{"formula": "C7H6FN3O4S2", "sg": "P1", "xc": "rVV10", "remark": "doubtful", "mean electron mass [electron masses]": 5.27}
{"formula": "GeH₃BrClF", "sg": "Pnma", "xc": "HISS", "mean electron mass [electron masses]": 2.13}
{"formula": "CIN", "sg": "Pmmn", "xc": "rev-vdW-DF2", "mean electron mass [electron masses]": 1.39}
{"formula": "CsNa₂VO₄", "sg": "I4̄2m", "xc": "WC", "mean electron mass [electron masses]": 1.80}
{"formula": "Cu₂HgTiSe₂Te₂", "sg": "C2", "xc": "r2SCAN", "remark": "doubtful: the gap is so narrow that the bands may be inverted", "mean electron mass [electron masses]": 0.69}
{"formula": "Tl₂SCl₄Br₂", "sg": "I4/mmm", "xc": "r2SCAN", "mean electron mass [electron masses]": 0.49}
{"formula": "Zr6MoWN12", "sg": "Cm", "case": "+0.5% uniaxial strain along [010]", "xc": "PBEsol", "mean electron mass [electron masses]": 0.89}
{"formula": "AgZnTaO₄", "sg": "I4̄", "xc": "r2SCAN", "mean electron mass [electron masses]": 0.53}
{"formula": "Cd₂Mg₃S₃Se₂", "sg": "Imm2", "case": "+1.6% biaxial strain in (010), no Poisson relaxation", "xc": "r2SCAN", "mean electron mass [electron masses]": 0.21}
{"formula": "RbAu₃S₂", "sg": "C2/m", "xc": "EV93", "mean electron mass [electron masses]": 0.37}
{"formula": "CaPbSn₂Te₄", "sg": "Imma", "case": "Imma configuration, 62% heteroatomic pairs", "xc": "r2SCAN", "mean electron mass [electron masses]": 0.10}
{"formula": "Sc₂In₂P₃F₃", "sg": "C2", "case": "uniaxial [010] strain of +3%, laterally clamped", "xc": "PBEsol", "mean electron mass [electron masses]": 0.24}